Computed values

CdGePAs (Cc), (010) surface plane, 8.2 Å film; N12 (remark: doubtful: it includes the strain energy of another functional's geometry); γ_surf: 0.53 J m-2
Pt2Pd4In (C2/m), (100) surface plane, 8.6 Å film; r2SCAN+SOC (remark: doubtful: it includes the strain energy of another functional's geometry); γ_surf: 1.93 J m-2
CdSnGe2O6 (C2/c), (001) surface, 10.5 Å film; PBEsol; γ_surf: 0.50 J m-2
Ni3CuAl3 (R3m), (11-20) surface plane, 4.0 Å film; EAM (force field); γ_surf: 1.53 J m-2
Tl2MnSnCl6 (R-3), (11-20) surface, 14.8 Å film; r2SCAN+rVV10 (remark: not the ground state; doubtful: it includes the strain energy of another functional's geometry); γ_surf: 0.20 J m-2
YCo4Sn2Ge4 (I-42m), (001) surface plane, 8.3 Å film; OFR2 (remark: doubtful: it includes the strain energy of another functional's geometry); γ_surf: 1.35 J m-2
LiNi2Si (Fm-3m), (110) surface plane, 3.9 Å film; optB88-vdW (remark: doubtful: it includes the strain energy of another functional's geometry); γ_surf: 1.37 J m-2
CaMgIn (P4/nmm), (100) surface plane, 13.3 Å film; r2SCAN+SOC; γ_surf: 0.79 J m-2
SnHg3Se4 (I-42m), (100) surface, 12.5 Å film; WC; γ_surf: 0.44 J m-2
ilmenite-type ZnSiO3 (R-3), (11-20) surface plane, 9.5 Å film; r2SCAN+D3(BJ)-ATM (remark: doubtful: it includes the strain energy of another functional's geometry); γ_surf: 1.51 J m-2
RbInP (C2/m), (010) surface plane, 10.4 Å film; r2SCAN+rVV10+SOC; γ_surf: 0.63 J m-2
MgInBr3 (Pnma), (010) surface, 5.9 Å film; r2SCAN; γ_surf: 0.20 J m-2
TiNiGe2 (P4/nmm), (100) surface plane, 5.5 Å film; LDA (remark: doubtful: it includes the strain energy of another functional's geometry); γ_surf: 2.00 J m-2
La2AlSi (P21/m), (110) surface plane, 10.0 Å film; HSE06 (remark: doubtful: it includes the strain energy of another functional's geometry); γ_surf: 1.14 J m-2
MoFe2Pt3 (P4/mmm), (110) surface plane, 5.7 Å film; EAM (force field); γ_surf: 2.47 J m-2
BaSr (Fd-3m), (111) surface, 11.0 Å film; PBEsol; γ_surf: 0.47 J m-2
Ta2WMoC4 (P3m1), (11-20) surface plane, 4.4 Å film; MACE-MPA-0 (machine-learned potential); γ_surf: 2.83 J m-2
La2FeAlO6 (I4/m), (100) surface plane, 5.4 Å film; HISS (remark: not the ground state; doubtful: it includes the strain energy of another functional's geometry); γ_surf: 1.12 J m-2
TaVB4 (P6/mmm), (11-20) surface plane, 6.1 Å film; r2SCAN; γ_surf: 2.83 J m-2
YWC2 (Pnma), (110) surface plane, 4.3 Å film; r2SCAN; γ_surf: 2.18 J m-2
AgCuNiSn (Ama2), (010) surface plane, 8.9 Å film; vdW-DF-cx (remark: doubtful: it includes the strain energy of another functional's geometry); γ_surf: 1.14 J m-2
Mg2CdSe3 (Cc), (010) surface, 19.0 Å film; r2SCAN+SOC (remark: doubtful: it includes the strain energy of another functional's geometry); γ_surf: 0.46 J m-2
YFeAl4 (Pmma), (001) surface plane, 20.0 Å film; PBEsol; γ_surf: 1.51 J m-2
Ga3BNAs3 (Cm), (010) surface plane, 3.7 Å film; r2SCAN; γ_surf: 0.21 J m-2